{"formula": "Bi₁₂RuO₂₀", "sg": "I23", "xc": "r2SCAN", "V/N [Å3/atom]": 16}